DFT (LDA) gives Cu$_{2}$InAlSe$_{4}$ (I$\bar{4}$, no. 82) (-0.75% biaxial strain parallel to (001)) a mean atomic volume of 21.9 A^3/atom. PET-OMat-S (machine-learned potential) gives InGa$_{5}$As$_{5}$Sb (P3m1, no. 156) a mean atomic volume of 25.8 A^3/atom. HSE12s gives SrHg$_{2}$Mg$_{2}$ (I4/mmm, no. 139) a mean atomic volume of 27.1 A^3/atom. DFT-PBEsol gives NbCuSn (P6$_{3}$/mmc, no. 194) a mean atomic volume of 16.6 A^3/atom. DFT-PBEsol gives RbScSe$_{2}$ (R$\bar{3}$m, no. 166) a mean atomic volume of 26.6 A^3/atom. DFT (LDA) predicts that ditantalum silicide (P$\bar{3}$m1, no. 164) (-3% biaxial strain parallel to (10$\bar{1}$0)) has a mean atomic volume of 16.5 A^3/atom. DFT-PBEsol gives AgInSn (I4mm, no. 107) a mean atomic volume of 22.3 A^3/atom. PET-OMat-S (machine-learned potential) predicts that MgZn$_{3}$S$_{2}$Se$_{2}$ (Fmm2, no. 42) has a mean atomic volume of 22.6 A^3/atom. DFT-PBEsol gives Sr$_{2}$MnO$_{3}$ (Immm, no. 71) (uniaxially strained by +0.5% along [010]) a mean atomic volume of 14.3 A^3/atom. DFT (LDA) gives Cd$_{2}$Hg$_{2}$ZnSe$_{5}$ (R3m, no. 160) (-1.2% biaxial strain parallel to (10$\bar{1}$0)) a mean atomic volume of 26.5 A^3/atom. DFT-r2SCAN gives BeZn$_{4}$S$_{4}$Se (R3m, no. 160) a mean atomic volume of 19.2 A^3/atom. optB88-vdW gives arsenic mononitride (C2/m, no. 12) (remark: doubtful: it relaxed to a cell whose proportions differ from the given one's by over 8%) a mean atomic volume of 22.5 A^3/atom.